DFT results

| compound | space group | case | method | energy relative to the unstrained cell [meV/atom] | uniaxial stress, positive in tension [GPa] |
|---|---|---|---|---|---|
| ZrTi3Ge4Si4 | C2 | +1% uniaxial strain along [001] | PET-MAD-S 1.6 (machine-learned potential) | 1.151 | 2.380 |
| ZrCu | Pm-3m | uniaxial ε_[110] = +1%, ε⊥ = 0 | SevenNet-0 (machine-learned potential) | 0.838 | 1.531 |